Task: estimate the HSE06+BSE result for Si2CN4 in Aea2.
Answer: binding energy E_bind of the lowest momentum-direct exciton 1.435 eV and index of refraction at 589 nm (excitons included) 1.880

Task: estimate the HSE06 result for Na3Mn2BiO6 in C2/m (at 5 GPa).
Answer: maximum distance from Na to its first-shell neighbors 2.541 Å and (V − V_0)/V_0 -5.038 %

Q: What does r2SCAN+rVV10 give for the vanadium tin platinum sulfide VSn2PtS8 in P2/m (-3.6% [100] uniaxial strain, lateral dimensions fixed)?
A: The density of states N(E) averaged over approximately E_F ± 0.4 eV is 0.268 states/eV per atom, the spin polarization P close to the Fermi level is 55.57 %, the maximum local spin moment is 1.252 μB, the strain-induced change in total energy is 12.85 meV per atom and the uniaxial stress (+ tensile, − compressive) is -5.553 GPa.

Q: What does r2SCAN give for the yttrium iron indium sulfide Y3FeInS7 in P63?
A: The elastic stiffness constant C33 is 132.9 GPa, the elastic stiffness constant C44 is 32.30 GPa, the VRH Poisson's ratio is 0.279, the v_L (polycrystal) is 5.115 km s⁻¹, the shear sound speed (polycrystalline) is 2.833 km s⁻¹ and the Debye temperature from elastic constants is 341.2 K.